First-principles data

Calculations on MnSbS2Br (C2/m) (spins alternating (001) planes) with hybrid DFT (HSE06) yield a calculated electronic band gap of 2.06 eV.
With PET-OMAD-S+D3(BJ) (machine-learned potential), we obtain for Cd$_{2}$Zr$_{2}$P$_{3}$Cl$_{3}$ (No. 12) an atomic volume of 21.0 Å³/atom.
Calculations on Li$_{2}$W$_{2}$O$_{7}$ (No. 2) (biaxially strained by -2% in the (001) plane) with DFT-PBEsol yield an electron band mass of 3.31 mₑ.
Calculations on InScO3 (Cm) with DFT (LDA) (remark: doubtful: it includes the strain energy of another functional's geometry) yield an enthalpy of formation of -2.83 eV/atom.
With DFT (LDA), we obtain for PbSnSTe (No. 123) an atomic volume of 28.1 Å³/atom.
With GFN1-xTB (tight binding), we obtain for Ti4VCN4 (R3m) (-0.75% biaxial strain in the (0001) plane) an atomic volume of 8.8 Å³/atom.
With PET-OMat-S (machine-learned potential), we obtain for monoclinic MoRuPt₄Si₆ (Pm) a G$_{VRH}$ of 73.94 GPa and an E$_{Hill}$ of 195.7 GPa.
With DFT-PBEsol, we obtain for NbW$_{2}$CN$_{2}$ (No. 5) ([100], [010] shear strain component = +1.5%) a mean density of states in a window of roughly ±0.2 eV centred on E$_{F}$ of 0.298 states/eV per atom, a strain energy per atom of 1.658 meV atom⁻¹ and a shear stress component of 3.474 GPa.
Calculations on Mo2Cu (P-3m1) with DFT-PBE yield a mean density of states in a window of roughly ±0.4 eV centred on E$_{F}$ of 0.933 states/eV per atom.
With DFT-PBE, we obtain for WMoO6 (Amm2) a calculated electronic band gap of 0.16 eV.
Calculations on ordered PbS$_{0.5}$Se$_{0.5}$ (No. 166) (biaxially strained by -1.5% in the (0001) plane) with DFT-PBE yield a lattice constant a of 4.257 Å, a c-axis length of 21.50 Å, a theoretical density of 7.760 g/cm3, an average nearest-neighbour interatomic distance of 3.022 Å, a minimum first-shell coordination distance d$_{min}$ of Se of 3.081 Å and a d$_{max}$ from Se to its first coordination shell of 3.081 Å.
Calculations on MnFe$_{2}$Co (No. 47) (-2.25% strain along the [100] axis, no transverse cell relaxation) with DFT-PBEsol yield a magnetization M of 1.99 μB/atom.
Calculations on TaNb$_{2}$C$_{3}$ (No. 71) (biaxially strained by -2% in the (001) plane) with PET-OMAD-S (machine-learned potential) yield a strain energy per atom of 14.57 meV atom⁻¹ and a half-trace of the in-plane stress tensor (compression negative) of -10.99 GPa.
Calculations on Zn2GaAl3O8 (Cm) with HSE06@PBE yield a calculated E$_{g}$ (direct) of 4.044 eV.
Calculations on Ru3RhCo2Al6 (Cmmm) (-0.8% biaxial strain in the (001) plane) with DFT-PBEsol yield an atomic volume of 12.5 Å³/atom.
Calculations on Cd2MgSSe2 (I-4m2) with SevenNet-l3i5 (machine-learned potential) yield an enthalpy of formation of -0.83 eV/atom.